[TASK] MgY₂Al (No. 123), neutral aluminum monovacancy (V_Al), 32-atom cell: DOS within ~0.4 eV of EF = 0.650 states/eV per atom
[r²SCAN] Tl2CO3 (C2/m), (001) surface, 19.2 Å film: surface energy γ = 0.1 J m-2
[GGA-PBEsol] Hf₁₂Te₃S (No. 1): ΔHf = -0.5 eV atom⁻¹
[PET-OMat-S (machine-learned potential)] La3AuAg3 (Imm2): atomic volume = 27 A^3/atom
[WC] (110) Y₂PdGa surface (No. 123), 9.9 Å film: computed band-gap energy = 0.0 eV
[optPBE-vdW] LaIrSn₃ (No. 107) (remark: doubtful: it includes the strain energy of another functional's geometry): ΔHf = -0.5 eV atom⁻¹
[rev-vdW-DF2] HfTiGe₄ (No. 12), zirconium replacing titanium (Zr_Ti), 1 in 6 (remark: doubtful: it includes the strain energy of another functional's geometry): substitution energy = -0.4 eV
[r²SCAN] Ba₂CaAu (No. 160): unit-cell parameter a = 4.511 Å, c = 32.62 Å
[BLYP] MoGeO2 (R-3m), (11-20) surface, 8.4 Å film: computed band-gap energy = 0.0 eV
[WC] (110) Zr₈N₃O₂ surface (No. 12), 16.5 Å film: DOS within ~0.2 eV of EF = 0.622 states/eV per atom
[HISS] (100) YTi₂Ga₂ surface (No. 139), 4.0 Å film: net spin moment = 0.8 μB per atom
[r²SCAN] akimotoite (magnesium metasilicate) (No. 148), iridium replacing silicon (Ir_Si), 1 in 14: unit-cell parameter a = 4.769 Å, c = 13.57 Å, average of the 6 shortest interatomic distances from the doping site = 1.984 Å, relative change in mean atomic volume = 1.722 %